Computed values

Crystal & Space group & Case & Functional & Remark & Isotropic hyperfine constant a(²⁹Si) [MHz] & ²⁹Si dipolar hyperfine coupling T (A∥ = a$_{iso}$ + 2T) [MHz] \\
\hline
low quartz (silicon dioxide) & - & lead incorporated on the silicon sublattice, charge -1, spin 1/2, about C1 symmetry, nucleus: Si with 4 O at 1.57 to 1.63 Å, 3.39 Å from the atom with the most spin & r²SCAN on HSE06 geometries & the isotropic part lacks core polarization & -13.9 & -1.29 \\
diamond cubic silicon & - & complex formed by a sulfur substitutional and a zinc substitutional, charge +1, spin 1/2, about Cs symmetry, nucleus: Si with 4 Si at 2.35 to 2.36 Å, 3.81 Å from the atom with the most spin, mean of 2 alike, the higher in isotropic coupling's size of 2 such & PBEsol on HSE06 geometries & probably depends on the cell's size; the isotropic part lacks core polarization & -4.43 & -2.43 \\
4H-silicon carbide & - & complex formed by aluminum incorporated on the silicon sublattice and magnesium incorporated on the silicon sublattice, 4H polytype, charge -1, spin 1, on the hexagonal site of Si and the quasi-cubic site of Si, about Cs symmetry, nucleus: Si with 4 C at 1.85 to 1.89 Å, 3.84 Å from the atom with the most spin, mean of 2 alike & r²SCAN on HSE06 geometries & the isotropic part lacks core polarization & 12.8 & -0.54 \\
beta-silicon nitride & - & complex formed by oxygen incorporated on the nitrogen sublattice and antisite silicon on the nitrogen sublattice, charge -1, spin 1/2, on the N site with 3 Si at a mean 1.74 Å and the N site with 3 Si at a mean 1.74 Å, about C1 symmetry, nucleus: Si with 3 Si at 2.17 to 2.19 Å, part of the defect, 2.54 Å from the atom with the most spin & r²SCAN on HSE06 geometries & the isotropic part lacks core polarization & -129 & 9.24 \\
ZrSiO4 & I41/amd & vacancy of O next to a vacancy of Si, charge -3, spin 1/2, about Cs symmetry, nucleus: Si with 4 O at 1.62 Å, 3.65 Å from the atom with the most spin & HSE & the isotropic part lacks core polarization & -21.0 & -1.04 \\